Crystal; Space group; System; experiment; Method; Remark; Result
Au₃Ba₂Si; Pmm2; Zn-for-Au substitution (next to 2 Si), 1 in 12; -; r2SCAN; -; "lattice constant a 4.591 Å; b lattice parameter 4.543 Å; unit cell dimension c 8.012 Å; average bond length at the dopant site (2 nearest neighbors) 2.446 Å; relative variation of the volume per atom -0.158 %"
VNb₂CN₂; Pm; P-for-C substitution (site 1 of 2), 1 in 4; -; r2SCAN; -; "lattice constant a 5.928 Å; b lattice parameter 2.838 Å; unit cell dimension c 7.775 Å; average bond length at the dopant site (6 nearest neighbors) 2.324 Å; relative variation of the volume per atom 3.651 %"
AlGa₆As₇; I4̄m2; -; -; r2SCAN; -; "lattice constant a 4.012 Å; unit cell dimension c 39.60 Å"
Ti4Zn; I4/mmm; -; -; r2SCAN; -; "lattice constant a 2.910 Å; unit cell dimension c 19.58 Å"
PtB; R-3m; Ni substituting for Pt, 1 in 14; -; r2SCAN; -; "lattice constant a 3.051 Å; unit cell dimension c 16.99 Å; average bond length at the dopant site (4 nearest neighbors) 2.015 Å; relative variation of the volume per atom -1.831 %"
Sc₄As₃Te; P6₃/mmc; Pb-for-As substitution (site 1 of 2), 1 in 18; -; r2SCAN; -; "lattice constant a 3.957 Å; unit cell dimension c 25.86 Å; average bond length at the dopant site (6 nearest neighbors) 2.868 Å; relative variation of the volume per atom 1.214 %"
LuYLa₂O₆; P2₁/c; -; -; PBEsol; -; "lattice constant a 5.810 Å; b lattice parameter 6.010 Å; unit cell dimension c 10.20 Å"
Al₃Ag₄Co; Pmm2; Fe-for-Co substitution, 1 in 4; -; PBEsol; -; "lattice constant a 2.929 Å; b lattice parameter 7.199 Å; unit cell dimension c 5.780 Å; average bond length at the dopant site (4 nearest neighbors) 2.551 Å; relative variation of the volume per atom 0.459 %"
RuTi₂; I4/mmm; Ta-for-Ti substitution, 1 in 18; -; r2SCAN; -; "lattice constant a 3.078 Å; unit cell dimension c 9.642 Å; average bond length at the dopant site (14 nearest neighbors) 2.900 Å; relative variation of the volume per atom 0.393 %"
AuAgCa₂As₂; -; (112̄0)-oriented film, about 9 Å thick; -; PBEsol; -; "lattice constant a 7.621 Å; b lattice parameter 7.768 Å; mean NN distance 2.644 Å; thickness between the outermost atoms 7.024 Å"
Cu₄LaCa₂Si₄; C2/m; Mn-for-Cu substitution (3-fold site), 1 in 12; -; r2SCAN; -; "lattice constant a 5.919 Å; b lattice parameter 23.52 Å; unit cell dimension c 4.152 Å; average bond length at the dopant site (3 nearest neighbors) 2.426 Å; relative variation of the volume per atom 0.960 %"
zircon-type VLuO₄; -; Nb-for-Lu substitution, 1 in 6; -; r2SCAN; -; "lattice constant a 6.960 Å; unit cell dimension c 6.188 Å; average bond length at the dopant site (8 nearest neighbors) 2.187 Å; relative variation of the volume per atom -2.002 %"
InK₄Br₅; I4/m; -; -; HSE06; -; "lattice constant a 10.56 Å; unit cell dimension c 6.666 Å; density ρ 2.997 g/cc; mean NN distance 3.327 Å; closest atom–atom distance 3.325 Å"
WTaTi; P3m1; Hf-for-Ta substitution, 1 in 9; -; r2SCAN; -; "lattice constant a 4.538 Å; unit cell dimension c 2.845 Å; average bond length at the dopant site (14 nearest neighbors) 3.009 Å; relative variation of the volume per atom 0.712 %"
CaSr₄Te₅; I4/mmm; -; -; HSE06; -; "lattice constant a 4.696 Å; unit cell dimension c 33.15 Å; density ρ 4.673 g/cc; mean NN distance 3.279 Å; closest atom–atom distance 3.227 Å"
Ag3P11; Cm; Sn substituting for P (site 5 of 7), 1 in 22; -; r2SCAN; -; "lattice constant a 13.26 Å; b lattice parameter 7.625 Å; unit cell dimension c 6.711 Å; average bond length at the dopant site (4 nearest neighbors) 2.618 Å; relative variation of the volume per atom 2.168 %"
Pd7Au3Zn2; Fmmm; -; -; r2SCAN; -; "lattice constant a 5.669 Å; b lattice parameter 7.607 Å; unit cell dimension c 17.04 Å"
Ti; P6/mmm; Al substitutional (14-fold site), 1 in 36; -; r2SCAN; -; "lattice constant a 4.559 Å; unit cell dimension c 2.817 Å; average bond length at the dopant site (14 nearest neighbors) 2.957 Å; relative variation of the volume per atom -0.636 %"
Ga₃CuEu; I4mm; Si-for-Ga substitution (5-fold site), 1 in 15; -; PBEsol; not the ground state; "lattice constant a 4.169 Å; unit cell dimension c 10.39 Å; average bond length at the dopant site (5 nearest neighbors) 2.539 Å; relative variation of the volume per atom -0.763 %"
PtPdAgGa; P4mm; Sn substituting for Ga, 1 in 8; -; r2SCAN; -; "lattice constant a 2.946 Å; unit cell dimension c 7.154 Å; average bond length at the dopant site (12 nearest neighbors) 2.772 Å; relative variation of the volume per atom 1.542 %"
Bi₂Pb₂S₃Po₂; P3̄m1; -; -; r2SCAN+rVV10; -; "lattice constant a 4.272 Å; unit cell dimension c 17.04 Å"
Co₄LaCaGe₄; P4/mmm; Zr-for-La substitution, 1 in 4; -; r2SCAN; -; "lattice constant a 3.960 Å; unit cell dimension c 10.26 Å; average bond length at the dopant site (16 nearest neighbors) 3.150 Å; relative variation of the volume per atom -2.444 %"
delafossite CuGaO2; R-3m; Mn substituting for Cu, 25% Mn; -; r2SCAN; -; "lattice constant a 2.966 Å; unit cell dimension c 17.37 Å; average bond length at the dopant site (2 nearest neighbors) 1.897 Å; relative variation of the volume per atom 1.267 %"
GaLa₂N₃; C2/c; -; -; r2SCAN; -; "lattice constant a 5.713 Å; b lattice parameter 10.93 Å; unit cell dimension c 11.99 Å; cell angle beta (conventional cell) 93.48 degrees"
Sr₂Pd₄GeBi₃; P4̄m2; -; -; r2SCAN; -; "lattice constant a 4.727 Å; unit cell dimension c 10.81 Å"
In₂Si₂O₇; C2/m; Ge-for-O substitution (site 3 of 3), 1 in 28; -; r2SCAN; -; "lattice constant a 6.779 Å; b lattice parameter 8.755 Å; unit cell dimension c 4.736 Å; average distance from the dopant site to its nearest neighbor 1.960 Å; relative variation of the volume per atom 3.905 %"
CdAg₂SiSe₄; I4̄2m; -; -; r2SCAN; -; "lattice constant a 5.839 Å; unit cell dimension c 12.06 Å"
rock-salt CaSe; -; -; a = 5.92 Å (cF8), density 3.82 g/cm³; r2SCAN; -; "lattice constant a 5.943 Å; density ρ 3.767 g/cc; mean NN distance 2.972 Å; average nearest-neighbor distance around Ca (CN = 6) 2.972 Å"
HfSrO₃; Cmcm; Ir-for-Sr substitution (4-fold site), 1 in 8; -; HSE06; -; "lattice constant a 8.105 Å; b lattice parameter 8.143 Å; unit cell dimension c 8.165 Å; average bond length at the dopant site (4 nearest neighbors) 2.268 Å; relative variation of the volume per atom -1.524 %"
Al₆Ag; R3̄m; -; -; r2SCAN; -; "lattice constant a 2.853 Å; unit cell dimension c 47.95 Å"
TaYO₄; I4₁md; -; TaYO4 (phase not stated): density 7.5 g/cm³ (Nb-activated phosphor); HSE06; -; "lattice constant a 6.902 Å; unit cell dimension c 6.605 Å; density ρ 7.048 g/cc; mean NN distance 1.998 Å; closest atom–atom distance 1.892 Å"
damiaoite (In₂Pt); -; Fe-for-In substitution, 1 in 16; -; r2SCAN; -; "lattice constant a 6.374 Å; average bond length at the dopant site (4 nearest neighbors) 2.668 Å; relative variation of the volume per atom -1.390 %"